Calculations on MnS (manganese sulfide) in R-3m (-2.4% isotropic strain within the (0001) plane) with PBEsol yield a largest on-site spin moment of 3.884 Bohr magnetons, a strain energy of 8.689 meV/atom and a mean in-plane stress σ_∥ (positive = tensile) of -3.353 GPa. Measurements on unstrained MnS (α, Fm-3m) find an ordered moment of 5 μB (for Mn, low temperature, neutron diffraction). With PBEsol, we obtain for MnCoTi2O6 (manganese cobalt titanium oxide) in R3 (remark: not the ground state) a largest on-site spin moment of 3.846 Bohr magnetons.